Computed values

We ran PBE on ordered Cd$_{2}$N$_{3}$I$_{0.5}$Cl$_{0.5}$ [C2] and found that its near-Fermi-level density of states (DOS, window half-width ≈ 0.4 eV) is 0.162 states/eV per atom.
We ran PBE on V$_{2}$PBr [Amm2] and found that its near-Fermi-level density of states (DOS, window half-width ≈ 0.4 eV) is 0.640 states/eV per atom and its largest single-site spin moment (m$_{max}$) is 1.583 μ_B.
We ran PBE+D3(BJ) on ordered SnS$_{1.25}$Se$_{0.75}$ [P3m1] (cell parameters taken from W$_{4}$S$_{5}$Se$_{3}$) and found that its near-Fermi-level density of states (DOS, window half-width ≈ 0.4 eV) is 0.504 states/eV per atom.
We ran PBE on CdCoO$_{2}$ [P-4m2] (uniaxial [110] strain of -1%) (remark: doubtful) and found that its near-Fermi-level density of states (DOS, window half-width ≈ 0.4 eV) is 0.343 states/eV per atom.